LC-ωPBE-D3(BJ)/SMD//B3LYP-D4 gives the aqueous cleavage of the Si-O bond of Si(OSi(OH)3)F2-OSi(OH)3 (a cluster model of SiO2) by H3PO4 (3 further explicit waters, etchant at 1 mol/L, associative path) (remark: this method missed its lab check; in ωB97M-V/SMD it lies below a neighboring minimum, so is no barrier from that side) a Gibbs free energy of the first transition state (Si-O bond formation) relative to the separated reactants at 25 °C of 18.1 kJ/mol.

LC-ωPBE-D3(BJ)/SMD//B3LYP-D4 predicts that the Si(NHSiH₃)₂(OH)-NHSiH₃ + H₃PO₄ reaction in water (Si–N bond breaking, silicon nitride cluster model) (3 further explicit waters, etchant at 1 mol/L, associative path) (remark: this method missed its lab check; the vibrations don't confirm a saddle) has a Gibbs free energy of the first transition state (Si-O bond formation) relative to the separated reactants at 25 °C of 42.0 kJ/mol.

r2SCAN-D4/SMD//B3LYP-D4 predicts that hydrolytic Si–N scission mediated by aqueous H₂SO₄ in a Si(NHSiH₃)₂F-NHSiH₃ cluster representing silicon nitride (3 further explicit waters, etchant at 1 mol/L, its parts already together, associative path) (remark: this method missed its lab check; no saddle was found, so a constrained structure stands in for it) has a Gibbs free energy of the first transition state (Si-O bond formation) relative to the separated reactants at 25 °C of 43.4 kJ/mol.

LC-ωPBE-D3(BJ)/SMD//B3LYP-D4 predicts that N(CH₃)₄⁺-assisted Ge–Si cleavage by aqueous OH⁻ in the GeH₂(SiH₃)-SiH₃ model of SiGe (3 further explicit waters, etchant at 1 mol/L, its parts already together, direct path with no adduct) (remark: this method missed its lab check; no saddle was found, so a constrained structure stands in for it) has a first-step Gibbs energy barrier relative to the infinitely separated reactants (Ge–O bond making, Ge–Si bond breaking and H transfer, 25 °C) of 120.9 kJ/mol.